Task: estimate the r2SCAN+rVV10 with HSE06 band edges result for the point defect Va_{Ag} in chalcopyrite AgAlTe₂.
Answer: (0/-) acceptor level above the valence band 0.07 eV and (0/-) acceptor level below the conduction band 2.05 eV

Task: estimate the HSE06 hybrid DFT result for K on Ba's site in Ba2MgSi2O7 (P-421m) (remark: further charges may be stable).
Answer: (0/-) acceptor level above the valence band 0.63 eV and (0/-) acceptor level below the conduction band 5.64 eV

Task: estimate the HSE06 hybrid DFT result for the Va_{O}–Na_{Mg} complex in MgO.
Answer: (+/0) donor level above the valence band 3.14 eV, (+/0) donor level below the conduction band 3.40 eV, (0/-) acceptor level above the valence band 4.44 eV and (0/-) acceptor level below the conduction band 2.10 eV

Task: estimate the HSE06 hybrid DFT result for S vacancy in zinc-blende ZnS (F-43m).
Answer: (2+/0) transition level above the valence band 1.64 eV, (2+/0) transition level below the conduction band 1.73 eV, (0/-) acceptor level above the valence band 3.10 eV, (0/-) acceptor level below the conduction band 0.27 eV, (-/2-) double acceptor level above the valence band 3.21 eV and (-/2-) double acceptor level below the conduction band 0.16 eV

Q: What does HSE06 hybrid DFT give for the point defect N_{O} in NbSbO₄ (#33) (crystallographic site 4a located at 0.15, 0.83, 0.84)?
A: The (0/-) acceptor level above the valence band is 0.78 eV and the (0/-) acceptor level below the conduction band is 2.95 eV.

Task: estimate the r2SCAN with HSE06 band edges result for Zr on La's site in La4SiO8 (Pnma) (site 4c at 0.01 0.25 0.01).
Answer: (2-/3-) triple acceptor level above the valence band 5.45 eV and (2-/3-) triple acceptor level below the conduction band 0.25 eV

Task: estimate the r2SCAN with HSE06 band edges result for P on O's site in Pb2ZrTiO6 (R3m) (site 9b at 0.18 0.82 0.8) (remark: further charges may be stable).
Answer: (3+/-) transition level above the valence band 2.30 eV and (3+/-) transition level below the conduction band 1.58 eV

Q: What does PBE0 give for C on O's site next to F on O's site in β-Ga2O3 (C2/m) (remark: C_O–F_O(+5) may not be converged; the host may rearrange around C_O–F_O(+3))?
A: The (5+/3+) transition level above the valence band is 2.26 eV.

Task: estimate the HSE06 hybrid DFT result for the point defect N_{O} in triclinic Ag₂Mo₂O₇ (2i site at (0.14, 0.75, 0.84)).
Answer: (3+/2+) triple donor level above the valence band 0.15 eV and (3+/2+) triple donor level below the conduction band 2.94 eV

Task: estimate the DD-RSH-CAM result for the point defect Va_{Se} in WMoTe₂Se₂ (#187) (remark: further charges may be stable).
Answer: (0/-) acceptor level above the valence band 0.73 eV and (0/-) acceptor level below the conduction band 0.31 eV

Q: What does HSE06 hybrid DFT give for the point defect Cu_{Mg} in MgSe₂O₅ (#60)?
A: The (0/-) acceptor level above the valence band is 3.01 eV and the (0/-) acceptor level below the conduction band is 1.39 eV.

Task: estimate the HSE06 hybrid DFT result for the point defect Va_{Ta} in Sr₂YTaO₆ (#14).
Answer: (-/3-) transition level above the valence band 2.37 eV, (-/3-) transition level below the conduction band 3.10 eV, (3-/5-) transition level above the valence band 2.47 eV and (3-/5-) transition level below the conduction band 3.00 eV

Task: estimate the r2SCAN with HSE06 band edges result for the point defect Mgᵢ in BaMg₅As₄ (#164) (remark: further charges may be stable).
Answer: (2+/+) double donor level above the valence band 1.32 eV, (2+/+) double donor level below the conduction band 0.06 eV, (+/0) donor level above the valence band 1.37 eV and (+/0) donor level below the conduction band 0.02 eV

Q: What does r2SCAN with HSE06 band edges give for the point defect Va_{Ba} in rocksalt BaO?
A: The (-/2-) double acceptor level above the valence band is 0.76 eV and the (-/2-) double acceptor level below the conduction band is 2.57 eV.

Q: What does HSE06 hybrid DFT give for interstitial Th in ThNF (R-3m) (remark: further charges may be stable)?
A: The (4+/3+) transition level above the valence band is 1.41 eV, the (4+/3+) transition level below the conduction band is 1.88 eV, the (3+/2+) triple donor level above the valence band is 1.46 eV, the (3+/2+) triple donor level below the conduction band is 1.82 eV, the (2+/+) double donor level above the valence band is 2.22 eV and the (2+/+) double donor level below the conduction band is 1.07 eV.

Q: What does HSE06 hybrid DFT give for interstitial Se in CaMgSe2 (R-3m) (remark: further charges may be stable)?
A: The (2+/+) double donor level above the valence band is 0.36 eV, the (2+/+) double donor level below the conduction band is 3.01 eV, the (+/0) donor level above the valence band is 0.43 eV, the (+/0) donor level below the conduction band is 2.94 eV, the (0/2-) transition level above the valence band is 2.98 eV and the (0/2-) transition level below the conduction band is 0.38 eV.

Task: estimate the DD-RSH-CAM result for interstitial H in tetragonal PbTiO3 (P4mm).
Answer: (+/0) donor level above the valence band 2.78 eV, (+/0) donor level below the conduction band 1.07 eV, (0/-) acceptor level above the valence band 3.68 eV and (0/-) acceptor level below the conduction band 0.17 eV

Task: estimate the r2SCAN with HSE06 band edges result for Cr on Ti's site in K2TiO3 (Cmcm).
Answer: (2+/+) double donor level above the valence band 0.52 eV, (2+/+) double donor level below the conduction band 4.67 eV, (+/0) donor level above the valence band 2.57 eV, (+/0) donor level below the conduction band 2.62 eV, (0/-) acceptor level above the valence band 3.99 eV and (0/-) acceptor level below the conduction band 1.20 eV

Task: estimate the DD-RSH-CAM result for the point defect Va_{O} in SnB₂O₃F₂ (#157) (remark: further charges may be stable).
Answer: (2+/0) transition level above the valence band 3.81 eV, (2+/0) transition level below the conduction band 3.36 eV, (0/2-) transition level above the valence band 5.48 eV and (0/2-) transition level below the conduction band 1.70 eV

Q: What does DD-RSH-CAM give for the point defect Hᵢ in defect chalcopyrite ZnGa₂Te₄ (#82)?
A: The (+/-) transition level above the valence band is 1.18 eV and the (+/-) transition level below the conduction band is 0.79 eV.

Q: What does DD-RSH-CAM give for the point defect Hᵢ in InGa₂Te₃ (#12)?
A: The (+/-) transition level above the valence band is 1.13 eV and the (+/-) transition level below the conduction band is 0.68 eV.

Task: estimate the DD-RSH-CAM result for interstitial H in Na2HgO2 (I4/mmm) (remark: further charges may be stable).
Answer: (+/0) donor level above the valence band 3.59 eV, (+/0) donor level below the conduction band 1.01 eV, (0/-) acceptor level above the valence band 4.01 eV and (0/-) acceptor level below the conduction band 0.59 eV

Task: estimate the r2SCAN with HSE06 band edges result for the point defect Be_{B} in kotoite (Mg₃(BO₃)₂).
Answer: (+/0) donor level above the valence band 0.55 eV, (+/0) donor level below the conduction band 6.71 eV, (0/-) acceptor level above the valence band 1.61 eV and (0/-) acceptor level below the conduction band 5.66 eV

Task: estimate the r2SCAN+rVV10 with HSE06 band edges result for the point defect Zr_{Sc} in Na₃NdSc₂Te₆ (#12) (remark: 4f levels left out).
Answer: (+/0) donor level above the valence band 0.99 eV, (+/0) donor level below the conduction band 0.53 eV, (0/-) acceptor level above the valence band 1.36 eV and (0/-) acceptor level below the conduction band 0.16 eV

Task: estimate the r2SCAN with HSE06 band edges result for the point defect Va_{O} in Ba₂Y(CO₃)₂F₃ (#60) (on the 8d position, fractional coordinates 0.2, 0.12, 0.86) (remark: further charges may be stable).
Answer: (-/2-) double acceptor level above the valence band 6.76 eV and (-/2-) double acceptor level below the conduction band 0.60 eV

Q: What does r2SCAN meta-GGA give for the Cuᵢ–C_{O} complex in m-HfO₂ (remark: a level of C_O–Cu_i may be missing)?
A: The (0/-) acceptor level above the valence band is 2.22 eV.

Task: estimate the HSE06 hybrid DFT result for Li on Zn's site in ZnAl10O16 (R3m) (remark: further charges may be stable).
Answer: (+/0) donor level above the valence band 0.34 eV, (+/0) donor level below the conduction band 6.06 eV, (0/-) acceptor level above the valence band 0.70 eV and (0/-) acceptor level below the conduction band 5.71 eV

Q: What does HSE06 hybrid DFT give for the point defect Scᵢ in Sc₂TeO₆ (#136)?
A: The (3+/+) transition level above the valence band is 2.34 eV, the (3+/+) transition level below the conduction band is 2.01 eV, the (+/-) transition level above the valence band is 2.81 eV and the (+/-) transition level below the conduction band is 1.54 eV.

Q: What does HSE06 hybrid DFT give for the point defect Va_{S} in ZnGa₂S₄ (#111) (remark: further charges may be stable)?
A: The (2+/0) transition level above the valence band is 1.30 eV, the (2+/0) transition level below the conduction band is 1.87 eV, the (0/2-) transition level above the valence band is 2.79 eV and the (0/2-) transition level below the conduction band is 0.39 eV.

Task: estimate the PBE0 result for Cl on O's site next to Si on Zr's site in monoclinic ZrO2 (P21/c) (remark: the host may rearrange around Cl_O–Si_Zr(+3)).
Answer: (3+/+) transition level above the valence band 0.88 eV

Q: What does r2SCAN with HSE06 band edges give for the point defect Va_{O} in NH₄ScAs₂O₇ (#14) (4e (0.01, 0.52, 0.27)) (remark: further charges may be stable; The perfect crystal gains by a distortion that a defect or a carrier set off in another calculation, so it is probably unstable at 0 K, and these numbers are for the undistorted form)?
A: The (2+/0) transition level above the valence band is 2.20 eV and the (2+/0) transition level below the conduction band is 3.69 eV.

Task: estimate the HSE06 hybrid DFT result for the Sn_{Si}–Pt_{Si} complex in Si.
Answer: (2+/+) double donor level above the valence band 0.06 eV, (2+/+) double donor level below the conduction band 1.09 eV, (+/0) donor level above the valence band 0.36 eV, (+/0) donor level below the conduction band 0.78 eV, (0/-) acceptor level above the valence band 0.99 eV and (0/-) acceptor level below the conduction band 0.16 eV